{"compound": "GeSiB2As4O13", "space_group": "P1, no. 1", "method": "HSE06, on the structure from r2SCAN0, of the electrons alone, at long wavelengths", "n_HSE06": 1.626, "birefringence Δn calculated with HSE06": 0.134}
{"compound": "Co2AlRh3S8", "space_group": "R-3m, no. 166", "method": "HSE06, on the structure from r2SCAN+rVV10, of the electrons alone, at long wavelengths", "n_HSE06": 3.197, "birefringence Δn calculated with HSE06": 0.102}
{"compound": "LiNbSiO5", "space_group": "Pnma, no. 62", "method": "HSE06, on the structure from r2SCAN, of the electrons alone, at long wavelengths", "n_HSE06": 1.841, "birefringence Δn calculated with HSE06": 0.106}
{"compound": "HgTi2O5", "space_group": "P-1, no. 2", "method": "HSE06, on the structure from r2SCANh, of the electrons alone, at long wavelengths", "n_HSE06": 2.197, "birefringence Δn calculated with HSE06": 0.303}
{"compound": "ZnCo3Te4", "space_group": "P-43m, no. 215", "method": "HSE06, on the structure from r2SCAN, of the electrons alone, at long wavelengths", "n_HSE06": 2.799, "birefringence Δn calculated with HSE06": 0.000}
{"compound": "CuCrS2 (copper chromium disulfide)", "space_group": "R3m, no. 160", "method": "HSE06, on the structure from r2SCAN+rVV10, of the electrons alone, at long wavelengths", "n_HSE06": 3.039, "birefringence Δn calculated with HSE06": 0.039}
{"compound": "rhombohedral cuprous ferrite", "method": "HSE06, on the structure from r2SCAN+U, of the electrons alone, at long wavelengths", "n_HSE06": 2.496, "birefringence Δn calculated with HSE06": 0.205}
{"compound": "KTlRe2O8", "space_group": "I-4, no. 82", "method": "HSE06, on the structure from r2SCAN, of the electrons alone, at long wavelengths", "n_HSE06": 1.736, "birefringence Δn calculated with HSE06": 0.002}
{"compound": "Ga3AlGeTe4", "space_group": "P1, no. 1", "method": "HSE06, on the structure from r2SCANh, of the electrons alone, at long wavelengths", "n_HSE06": 3.055, "birefringence Δn calculated with HSE06": 0.033}
{"compound": "MnPdO4", "space_group": "P2/c, no. 13", "method": "HSE06, on the structure from r2SCAN+U, of the electrons alone, at long wavelengths", "n_HSE06": 3.103, "birefringence Δn calculated with HSE06": 0.197}
{"compound": "CaSnTe2", "space_group": "Pm", "method": "HSE06, on the structure from r2SCAN+rVV10, of the electrons alone, at long wavelengths", "n_HSE06": 4.304, "birefringence Δn calculated with HSE06": 0.420}
{"compound": "NaLiV2Mo2O12", "space_group": "P1, no. 1", "method": "HSE06, on the structure from r2SCAN+rVV10, of the electrons alone, at long wavelengths", "n_HSE06": 2.217, "birefringence Δn calculated with HSE06": 0.447}